Calculated properties

Q: What does PW91 give for hexagonal Zn3LaSi2 (space group No. 191)?
A: The electronic DOS in a window of about ±0.4 eV centered on the Fermi energy is 0.410 states/eV per atom.

Task: estimate the LDA result for trigonal NbWSe2Te2 (space group No. 156).
Answer: electronic DOS in a window of about ±0.4 eV centered on the Fermi energy 0.472 states/eV per atom

Task: estimate the PBEsol result for a (11-20) slab of hexagonal ZrHf2Lu (space group No. 187) (d_slab = 8.1 Å).
Answer: average nearest-neighbor distance ⟨dNN⟩ 3.028 angstrom, slab thickness between the outermost nuclei 6.805 angstrom and separation of the closest pair of atoms 2.949 angstrom

Task: estimate the MACE-MPA-0 (machine-learned potential) result for orthorhombic Hf3SiO8 (space group No. 65).
Answer: formation enthalpy -3.4 eV per atom

Q: What does HSE06 give for triclinic ordered SnSi1.5Ge0.5C2 (space group No. 1)?
A: The calculated electronic band gap is 1.4 eV.

Task: estimate the PBEsol result for Ga_{Fe} (q = 0) in tetragonal GaCo3Fe2 (space group No. 123) (supercell size: 24 atoms, reference: pure elements).
Answer: E_f -0.7 eV

Task: estimate the LDA result for an ultrathin sheet of monoclinic Bi3SbTe6 (space group No. 8) (2 ML).
Answer: IP 5.2 eV

Q: What does LDA give for a (101) slab of tetragonal CuO (space group No. 131) (d_slab = 7.6 Å)?
A: The electron work function is 5.8 eV.
In experiments on CuO (C2/c), the work function is 5.34 eV (photoelectric threshold of semiconductor, surface possibly not fully clean).

Q: What does PET-OMAD-S (machine-learned potential) give for SrSi2 (space group P-3m1)?
A: The B0 is 55 GPa.
Measurements on SrSi2 (SrSi2 type, P4332) find a bulk modulus of 50.3 GPa.

Task: estimate the rigid-ion Morse (force field) result for monoclinic TiGe2O6 (space group No. 5).
Answer: average volume per atom 18 Å³/atom

Task: estimate the WC result for cubic Si4GeC3 (space group No. 215) (remark: doubtful: it includes the strain energy of another functional's geometry).
Answer: mixing enthalpy with respect to F-43m SiGe and F-43m SiC 393.1 meV/atom

Q: What does PBE give for a (111) slab of α′-InAg3 (space group No. 221) (d_slab = 7.3 Å)?
A: The electron work function is 4.4 eV.